First-principles data

polar Pca2₁ ZrO₂ with cation-site fractions of 6.25% Sc and 6.25% V, stress-free, one quasi-random Zr28Sc2V2O64 cell, single domain, axis 1 the long one and 3 along the polarization as counted from fluorite
functional: PBEsol
remark: not checked against measurements
elastic constant C11: 255 GPa
elastic constant C22: 338 GPa
elastic constant C33: 349 GPa
elastic constant C23: 115 GPa
elastic constant C13: 79 GPa
elastic constant C12: 97 GPa

gas-phase dissociation InH3(SMe2)⁺ (in loosely held pieces) → InH2(SMe2)⁺ + H
functional: ωB97M-V//ωB97X-D3(BJ)
remark: not checked against measurements; DFT may falsely share the charge between the ion's pieces
dissociation energy at 0 K: 0.44 eV

Al₂Cu in I4/mcm, #140, Sb(Al)
functional: r2SCAN
ΔV_rel, 192-site supercell: 10.5 Å^3
distance from the point-defect atom to the closest copper atom: 2.64 angstrom
displacement of the Sb defect atom from its site center: 0.13 angstrom

carbon-depositing step CH₃C* → CH₃* + C* on the (111) face of platinum
functional: r²SCAN+rVV10//rev-vdW-DF2
remark: not checked against measurements
reaction energy E_rxn, non-interacting separate adsorbates: 0.73 eV

glassy SiO₂, reaction Si-O + HCl → Si-Cl + H-O of one molecule with one Si-O bond, at the bond with the lowest transition state found
functional: r²SCAN on r²SCAN+rVV10 geometries
remark: barely checked against measurements; a learned potential made the glass; probably about 0.2 eV too low, to judge by coupled cluster on molecules; a higher saddle may lie on the way
activation energy E_a from the lowest-energy pre-reaction state at the bond: 1.03 eV

the gas-phase reaction ScCp2(OiPr) → ScCp2 + OiPr
functional: PBE0-D3(BJ)
remark: not checked against measurements
bond-breaking enthalpy at 298 K: 425.2 kJ/mol
ΔS of reaction at T = 298 K and p = 1 bar: 197 J/(mol K)

hydrogenated amorphous silicon carbonitride (SiCN:H) with 39% H (modelled as Si36N22C28H54), reaction Si-CH3 + H2 → Si-H + CH4 of one molecule with one Si-CH3 bond, at one 1.88 Å bond picked as typical, with the attacked Si bonded to 4 C, and the leaving C to 3 H and 1 Si at angles of 107°, 113° and 115° to the bond
functional: rev-vdW-DF2 on r²SCAN+rVV10 geometries
remark: not checked against measurements; the glass is a bond-switching model
encounter complex energy relative to the infinitely separated molecule and glass: -0.15 eV

a shorted capacitor of wurtzite Al0.67Sc0.33N (0001) between Mo(110) electrodes, 8 cation planes thick, ordered alloy with zigzag chains of the rarer cation, bcc Mo strained to fit the film, abrupt single-domain model, with 2/3 N added for each outermost cation at its top interface, polarized away from the top interface, planes counted from the interface that the polarization points away from
functional: r²SCAN+rVV10
remark: not checked against measurements; an electrode reconstructed
avg. cation Bader charge, cation plane no. 7: 2.22 e
avg. cation Bader charge, cation plane no. 8: 2.05 e

Co in Fm-3m, #225, self-supporting film (orientation (110), thickness 0.49 nm), 4 atomic layers, 300 K, current along [001]
functional: RPBE on rescaled PBEsol geometries
remark: not checked against measurements
ballistic conductance per unit width for a Fermi level shift of -0.2 eV: 8.00 G₀/nm
ballistic conductance per unit width for a Fermi level shift of -0.1 eV: 9.06 G₀/nm
ballistic conductance per unit width for a Fermi level shift of +0.1 eV: 8.14 G₀/nm
ballistic conductance per unit width for a Fermi level shift of +0.2 eV: 9.14 G₀/nm

4H-SiC(0001), with one H on each top Si atom, band of the Si-H stretch of SiH bonded to three C (4 modes per cell) at the reacting site before the step Si-H* + SiMe3(NMe2) → Si-SiMe3* + HNMe2, 1.0 nm² cell
functional: r²SCAN+rVV10
lowest harmonic frequency in the band: 2175 cm-1
highest harmonic frequency in the band: 2187 cm-1

extra H2O (molecular or dissociated to form two hydroxyls) in amorphous In₂O₃, Fermi level at the conduction band minimum, against water vapour
functional: HSE06
remark: a learned potential made the glass; not checked against measurements, and a related check on crystals missed; without dispersion
standard deviation over sites beside voids of the formation energy (charge 0, as two hydroxyls): 0.29 eV
standard deviation over sites beside voids of the formation energy (charge 0, as a whole molecule): 0.25 eV

gas-phase ion-pair formation e⁻ + RuCpMe(CO) → RuCpMe⁻ + CO⁺ + e⁻
functional: PBE0-D3(BJ)//ωB97X-D3(BJ)
remark: not checked against measurements; a ground state's spin is unsure
E_th (thermochemical, 0 K): 15.70 eV